First-principles data

With r2SCAN+SOC, we obtain for a neutral H interstitial in hexagonal Pt-Al compound Pt5Al in P-62m (supercell of 36 atoms, under aluminum-rich conditions) (remark: doubtful: it includes the strain energy of another functional's geometry) a defect formation energy of 0.70 eV.
With DFT-r2SCAN, we obtain for a neutral Co vacancy in trigonal HfCo2P2 (hafnium cobalt phosphide) in P-3m1 (30-atom supercell, referenced to the pure elements) a defect formation energy of 1.03 eV.
Calculations on neutral Ti on the Al site (site 1 of 3) in monoclinic Ti-Cu-Al compound TiCu2Al3 in Pm (24-atom supercell, referenced to the pure elements) with DFT-r2SCAN yield a defect formation energy of 0.28 eV.
Calculations on neutral Ga on the Sb site (next to 4 Ga) in orthorhombic InGa3Sb4 (indium gallium antimonide) in Pmm2 (32-atom supercell, referenced to the pure elements) with MACE-MPA-0 (machine-learned potential) yield a defect formation energy of 0.72 eV.
With DFT-HSE06, we obtain for a neutral Fr vacancy in orthorhombic FrRbSb3 (francium rubidium antimonide) in Fmmm (30-atom supercell, referenced to the pure elements) (remark: doubtful: it includes the strain energy of another functional's geometry) a defect formation energy of 1.81 eV.
Calculations on a neutral Al vacancy in orthorhombic InAlS2 (indium aluminum sulfide) in Pnma (32-atom supercell, referenced to the pure elements) with rVV10 (remark: doubtful) yield a defect formation energy of 2.41 eV.
With DFT-HSE06, we obtain for a neutral Se vacancy in a sheet of SeTa2Te2 (30-atom supercell, referenced to the pure elements) (remark: doubtful: it includes the strain energy of another functional's geometry) a defect formation energy of 3.28 eV.
With DFT-PBEsol, we obtain for a neutral native Ge interstitial in tetragonal GeN8Si4Sn in I-4 (28-atom supercell, referenced to the pure elements) a defect formation energy of 6.53 eV.
With DFT-r2SCAN, we obtain for a neutral Ge vacancy in orthorhombic Ba4GeP in Fddd (24-atom supercell, referenced to the pure elements) (remark: doubtful: it includes the strain energy of another functional's geometry) a defect formation energy of 2.42 eV.
Calculations on a neutral C interstitial in tetragonal Hf-Zr-Al compound Hf12ZrAl3 in P4/mmm (32-atom supercell, referenced to the pure elements) with r2SCAN+SOC (remark: doubtful: it includes the strain energy of another functional's geometry) yield a defect formation energy of -1.24 eV.
With DFT-PBEsol, we obtain for a neutral Ir vacancy (next to 1 Co, 8 Ir and 3 Ni) in monoclinic Ir-Co-Ni compound Ir6CoNi in C2/m (32-atom supercell, referenced to the pure elements) a defect formation energy of 1.87 eV.
Calculations on a neutral C-on-N antisite in NiCN2 in Cmcm (32-atom cell, from the pure elements) with DFT-HSE06 (remark: doubtful: it includes the strain energy of another functional's geometry) yield a defect formation energy of 3.31 eV.
Calculations on a neutral Ti vacancy (site 2 of 2) in WTi3Mo2C6 in C2/m (36-atom cell, from the pure elements) with DFT-PBEsol yield a defect formation energy of 5.58 eV.
Calculations on a neutral Te-on-Sr antisite (next to 2 Bi and 4 Te) in Sr4BiTe3 in Pm-3m (32-atom cell, from the pure elements) with DFT-HSE06 (remark: doubtful: it includes the strain energy of another functional's geometry) yield a defect formation energy of 3.46 eV.
With DFT-r2SCAN, we obtain for a neutral O interstitial in rhombohedral Ba-Rh-Pt compound Ba8RhPt3 in R-3m (24-atom supercell, referenced to the pure elements) a defect formation energy of -4.02 eV.
Calculations on neutral In on the Ag site in orthorhombic Ag-Cu-In compound AgCuIn4 in Cccm (36-atom supercell, referenced to the pure elements) with DFT (LDA) (remark: doubtful: it includes the strain energy of another functional's geometry) yield a defect formation energy of 0.48 eV.